Computed values

compound, case, method, remark, result
SiCl₂N(CH₃)₂* → SiClN(CH₃)₂* + Cl* on the Mo/Si-terminated (110) surface of tetragonal MoSi₂, -, r²SCAN+rVV10//rev-vdW-DF2, not checked against measurements, energy of reaction with all species adsorbed separately -0.32 eV
HfSiO₄ (amorphous), "reaction Si-O + HBr → Si-Br + H-O of one molecule with one Si-O bond, site-averaged over 3 representative bonds", r²SCAN on r²SCAN+rVV10 geometries, the same calculation in r2SCAN+rVV10 missed its lab check on reaction energies; a learned potential made the glass; the search is unsure in glasses with a metal; many such bonds gave no path; at some sites the attacked bond doesn't fully break, energy of the product minus that of the free molecule plus the empty glass 1.45 eV
borosilicate glass with four B to 15 Si (modelled as Si30B8O72), "reaction Si-O + NH3 → Si-NH2 + H-O of one molecule with one Si-O bond, at one 1.61 Å bond picked as typical, with the attacked Si bonded to 4 O, and the leaving O to 2 Si at an angle of 144° to the bond", r²SCAN+rVV10, this method missed its lab check on reaction energies; the glass is a bond-switching model, energy of the product minus that of the free molecule plus the empty glass 0.74 eV
In₂O₃ (amorphous), "reaction In-O + H2 → In-H + H-O of one molecule with one In-O bond, at one 2.11 Å bond chosen for a low-lying TS, where the attacked In has 5 O neighbors and the leaving O has 4 In, at 105°, 109° and 121° to the bond", PBE0-D3(BJ) on r²SCAN+rVV10 geometries, the same calculation in r2SCAN+rVV10 missed its lab check on reaction energies; a learned potential made the glass; other bonds change too; the search is unsure in glasses with a metal; reducing the cations instead may be far more favourable; the molecule falls apart with no barrier; the attacked bond doesn't fully break, energy of the product minus that of the free molecule plus the empty glass -0.40 eV
surface decomposition of N(CH₃)₃* to CH₃N(CH₂)CH₃* + H* on the Al termination of Ni₂Al₃(10-11), -, r²SCAN+rVV10//rev-vdW-DF2, not checked against measurements, energy of reaction with all species adsorbed separately -0.63 eV
decomposition of adsorbed CHCCHCHCHC to adsorbed CCHCHCHC and adsorbed CH on the Pt(111) surface, -, optB88-vdW//rev-vdW-DF2, not checked against measurements, energy of reaction with all species adsorbed separately -0.43 eV
the reaction Hf(cyclo[C(CH2)CHCHCHCH])* → Hf* + cyclo[C(CH2)CHCHCHCH]* on Hf/N-terminated HfN(100), -, optB88-vdW//rev-vdW-DF2, this method puts whole depositions too far uphill, energy of reaction with all species adsorbed separately 0.99 eV
HfAl₂O₅ (amorphous), "reaction Al-O + HCl → Al-Cl + H-O of one molecule with one Al-O bond, one representative site, d(Al–O) = 1.68 Å, ∠Al–O–Al = 139°, attacked Al bound to 4 O, leaving O to 2 Al", PBE0-D3(BJ) on r²SCAN+rVV10 geometries, the same calculation in r2SCAN+rVV10 missed its lab check on reaction energies; a learned potential made the glass; other bonds change too; the search is unsure in glasses with a metal; the molecule falls apart with no barrier; the attacked bond doesn't fully break, energy of the product minus that of the free molecule plus the empty glass 1.25 eV
N₂H₄* → NH₂NH* + H* on Ru(0001) precovered with 1.3 dmpd nm⁻², "1.59 nm² cell, dmpd: 2,4-dimethylpentadienyl", RPBE//rev-vdW-DF2, not checked against measurements, energy of reaction with all species adsorbed separately -0.59 eV
reaction Al(hfac)I* → AlI* + hfac* on Al/Cu-terminated θ-CuAl2(101), hfac: hexafluoroacetylacetonate, optB88-vdW//rev-vdW-DF2, this method puts whole depositions too far uphill; the surface itself rearranges, energy of reaction with all species adsorbed separately 0.90 eV
amorphous InGaZnO4, "reaction Zn-O + HBr → Zn-Br + H-O of one molecule with one Zn-O bond, at one 1.98 Å bond picked as typical, with the attacked Zn bonded to 4 O, and the leaving O to 3 Zn and 1 In at angles of 86°, 109° and 114° to the bond", r²SCAN on r²SCAN+rVV10 geometries, the same calculation in r2SCAN+rVV10 missed its lab check on reaction energies; a learned potential made the glass; other bonds change too; the search is unsure in glasses with a metal; the molecule falls apart with no barrier; the attacked bond doesn't fully break; includes a lasting rearrangement of the glass, energy of the product minus that of the free molecule plus the empty glass 1.55 eV
the reaction HCOOH* → CHOH* + O* on Mo(321) precovered with 9.0 CO per nm², 1.11 nm² cell, RPBE//rev-vdW-DF2, "not checked against measurements; the surface itself rearranges; the layer rearranges into a higher form than its reference, and a lower one may exist; the layer has a lower arrangement that the search missed; the search may have missed a lower arrangement of the layer", energy of reaction with all species adsorbed separately 0.00 eV
a-SiOCN containing 11 at.% H (Si₄₀O₄₀N₁₈C₁₀H₁₄ cell), "reaction Si-C + CH3OH → Si-OCH3 + H-C of one molecule with one Si-C bond, attack on one representative Si center with 2 O, 1 N and 1 C neighbors, breaking its 1.88 Å bond to C with 2 H and 2 Si neighbors at 106°, 106° and 129° to that bond", r²SCAN+rVV10, this method missed its lab check on reaction energies; the glass is a bond-switching model, energy of the product minus that of the free molecule plus the empty glass 0.27 eV
reaction AlH2(iPr-amd)* → AlH2* + iPr-amd* on Al/Cu-terminated η2-CuAl(001) (axes b < c < a), "iPr-amd: N,N'-diisopropylacetamidinate", rev-vdW-DF2, this method puts whole depositions too far uphill, energy of reaction with all species adsorbed separately -0.04 eV
surface reaction [Ir(CH₃C(O)CHC(CH₂)O)(acac)]_ad → [Ir(acac)]_ad + [CH₃C(O)CHC(CH₂)O]_ad on the (100) facet of Ir, acac: acetylacetonate, r²SCAN+rVV10//rev-vdW-DF2, this method puts whole depositions too far uphill, energy of reaction with all species adsorbed separately -0.32 eV
α-AlF3(01-12) with one added AlF3 unit, "ligand transfer F* + Sn(acac)2 → acac* + SnF(acac), which hands acac to the added Al atom (originally bonded to 5 F), 1.92 nm² cell", rev-vdW-DF2//r²SCAN+rVV10, not checked against measurements; the product has a lower form, reaction energy from the deepest bound state found to the separated products 2.33 eV
α-cristobalite SiO₂(101) with 4.9 NH₂ per nm², "etch step (*O)3SiF + HCl(g) → (*O)2SiClF + *OH (HCl breaking the Si-O back bond), lateral cell size: 1.63 nm²", HSE06-D3(BJ)//r²SCAN+rVV10, "not checked against measurements; the surface is metastable, as it has a lower form", energy of reaction (infinitely separated reactants to product) 0.68 eV; product energy relative to the separated reactants at the best site found 0.09 eV
the reaction Ta(NH3)I5* → Ta(NH2)(HI)I4* on N-terminated ε-TaN(10-11), -, RPBE//rev-vdW-DF2, this method puts whole depositions too far uphill, energy of reaction with all species adsorbed separately 1.37 eV
surface reaction cyclo[C(CH₂CH₃)CH(O)CHCHCH](ads) → EtCp(ads) + O(ads) on Rh(100), -, rev-vdW-DF2, not checked against measurements, energy of reaction with all species adsorbed separately -0.76 eV
reaction Mo(NH2)Cp2* + H* → Mo(NH2)(Cp)* + CpH* on Mo/N-terminated β-Mo2N(001), -, r²SCAN+rVV10//rev-vdW-DF2, "this method puts whole depositions too far uphill; an adsorbate's ring lies on the surface, and has nearly left its metal", energy of reaction with all species adsorbed separately -0.88 eV
Si(110) slab with the remaining surface sites capped by H atoms, "reaction Ge2H5* + H* → GeH2* + GeH4(g) (elimination from an adsorbed fragment; the group's GeH3 leaves with the other site's H, and its Ge atom bonds to that site) at two bonded surface atoms (Ge-Ge2H5 and Ge-H), computational cell spanning 1.25 nm^2", HSE06-D3(BJ)//r²SCAN+rVV10 with a CCSD(T) cluster correction, not checked against measurements, "ΔE_rxn (to separated products) 1.84 eV; ΔE_rxn to the adsorbed products, prior to product desorption 1.63 eV; energy of desorption of the volatile reaction product 0.21 eV"
clean TaC(100), "etch step ClF3(g) → Cl (on 1 Ta) + 3 F (each on 1 Ta) (ClF3 breaking its Cl-F bond), in-plane supercell area: 1.29 nm2", RPBE//r²SCAN+rVV10, not checked against measurements, product energy with respect to the separated reactants -11.93 eV
SiF₃N(CH₃)₂* → N(CH₃)₂* + SiF₃* on Si/Ti-terminated Ti₅Si₃(0001), -, RPBE//rev-vdW-DF2, not checked against measurements; the program warned about an electronic state, energy of reaction with all species adsorbed separately -0.47 eV
GeSe₂ (amorphous), "reaction Se-Se + H2S → Se-SH + H-Se of one molecule with one Se-Se bond, at one 2.36 Å bond picked as typical, with the attacked Se bonded to 1 Se and 1 Ge, and the leaving Se to 1 Ge and 1 Se at an angle of 98° to the bond", rev-vdW-DF2 on r²SCAN+rVV10 geometries, the same calculation in r2SCAN+rVV10 missed its lab check on reaction energies; a learned potential made the glass, energy of the product minus that of the free molecule plus the empty glass 0.33 eV